First-principles data

DFT-LDA run on polar orthorhombic Hf0.5Zr0.5O2 (space group Pca2₁), all stresses relaxed to zero, one SQS model Hf16Zr16O64, homogeneous (not domain-wall) switching with polar and spacer layers swapped (remark: not checked against measurements; another path to the same state is lower) finished: ΔE_sw (switching barrier) = 144.7 meV per formula unit
HSE06 on r2SCAN+rVV10 geometries run on ZrO2 (polar orthorhombic, Pca2_1) co-doped with Y on 12.5% and Si on 6.25% of cation sites, with charge-compensating vacancies on 3.12% of the O sublattice, σ = 0, Zr26Y4Si2O62 SQS (one configuration), lowest path found for P reversal of 32 f.u., no constraint on the path (remark: not checked against measurements) finished: ΔE_sw (switching barrier) = 84.2 meV per formula unit
DFT-LDA run on w-Al0.67Sc0.33N with Be at 6.25% of the metal sites and charge-balancing vacancies at 2.08% of the N sites, 0 GPa, one Al29Sc16Be3N47 quasirandom supercell, spatially uniform +P to −P switching through P6_3/mmc (remark: not checked against measurements) finished: ΔE_sw (switching barrier) = 60.0 meV per formula unit, energy offset of the reversed-polarization state from the starting state, without dopant migration = 28.4 meV per formula unit, spontaneous polarisation along c, taken as half the switched charge = 103.0 μC/cm²
GGA-PBEsol run on wurtzite-structure AlN with 33.3% of its cation sites occupied by Sc, (0001)-oriented film at -1% biaxial strain, single Al32Sc16N48 special quasirandom structure, lowest unconstrained polarization-switching path found for 48 formula units (remark: not checked against measurements) finished: ΔE_sw (switching barrier) = 65.1 meV per formula unit
DFT-LDA run on polar orthorhombic (Pca21) Hf0.5Zr0.5O2 with Gd on 12.5% of the cation sites, Si on 6.25% of the cation sites and compensating vacancies on 3.12% of the O sites, stress-free, one quasi-random Hf13Zr13Gd4Si2O62 cell, lowest unconstrained path found for polarization reversal in 32 formula units (remark: not checked against measurements; a more distorted form of the stress-free polar phase is lower) finished: ΔE_sw (switching barrier) = 82.3 meV per formula unit
GGA-PBEsol run on Pca2_1 ZrO2:Ge with 3.12% Ge on the cation sublattice and 3.12% uncompensated O vacancies on the O sublattice, all stresses relaxed to zero, one SQS model Zr31GeO62, homogeneous (not domain-wall) switching with polar and spacer layers swapped (remark: not checked against measurements) finished: ΔE_sw (switching barrier) = 32.0 meV per formula unit, energy offset of the reversed-polarization state from the starting state, without dopant migration = -0.2 meV per formula unit, spontaneous polarisation along c, taken as half the switched charge = 50.5 μC/cm²
HSE06 on r2SCAN+rVV10 geometries run on wurtzite-structure GaN with 37.5% of its cation sites occupied by Sc, σ = 0, Ga30Sc18N48 SQS (one configuration), lowest path found for P reversal of 48 f.u., no constraint on the path (remark: not checked against measurements) finished: ΔE_sw (switching barrier) = 71.9 meV per formula unit
r2SCAN meta-GGA run on polar o-Hf0.5Zr0.5O2 with 6.25% of the cations replaced by Ce, (001) film, -2% biaxial strain, Hf15Zr15Ce2O64 SQS cell, homogeneous polarization switching via Pbcm with O crossing the cation planes (remark: not checked against measurements) finished: ΔE_sw (switching barrier) = 137.3 meV per formula unit, energy offset of the reversed-polarization state from the starting state, without dopant migration = -0.2 meV per formula unit, spontaneous polarisation along c, taken as half the switched charge = 68.4 μC/cm²
r2SCAN meta-GGA run on polar orthorhombic Hf0.5Zr0.5O2 (space group 29) with cation-site Ga at 6.25% and compensating O vacancies on 1.56% of the O sublattice, (001) layer under equibiaxial strain of -1%, one Hf15Zr15Ga2O63 special quasi-random cell, domain-wall-free polarization reversal through the tetragonal phase (remark: not checked against measurements) finished: ΔE_sw (switching barrier) = 51.5 meV per formula unit, energy offset of the reversed-polarization state from the starting state, without dopant migration = 36.7 meV per formula unit, spontaneous polarisation along c, taken as half the switched charge = 46.7 μC/cm²
GGA-PBEsol run on Zn and Ta co-doped wurtzite AlN (4.17% and 2.08% of cation sites, respectively), 0 GPa, one Al45Zn2TaN48 quasirandom supercell, spatially uniform +P to −P switching through P6_3/mmc (remark: not checked against measurements) finished: ΔE_sw (switching barrier) = 181.3 meV per formula unit, energy offset of the reversed-polarization state from the starting state, without dopant migration = 1.5 meV per formula unit, spontaneous polarisation along c, taken as half the switched charge = 132.3 μC/cm²
HSE06 on r2SCAN+rVV10 geometries run on wurtzite-structure GaN with 41.7% of its cation sites occupied by Sc, 0 GPa, one Ga28Sc20N48 quasirandom supercell, spatially uniform +P to −P switching through P6_3/mmc (remark: not checked against measurements) finished: ΔE_sw (switching barrier) = 145.5 meV per formula unit
HSE06 on r2SCAN+rVV10 geometries run on polar orthorhombic (Pca21) ZrO2 with Mg on 3.12% of the cation sites and compensating vacancies on 1.56% of the O sites, (001) film at -3% biaxial strain, one quasi-random Zr31MgO63 cell, uniform polarization reversal with oxygen crossing the cation planes, through Pbcm (remark: not checked against measurements) finished: ΔE_sw (switching barrier) = 111.3 meV per formula unit